Calculated properties

clean Ge(100)-p(2×2) with buckled dimers, Br atom (bonded to Ge of the surface) of reacted HBr (split into Br (on Ge) and H (on Ge)), coverage = 0.78/nm2 | r²SCAN+rVV10 (remark: other products may be lower) | bond length Br-Ge (to the surface): 2.35 Å | height above the adsorbate-free surface's top heavy atom: 1.7 Å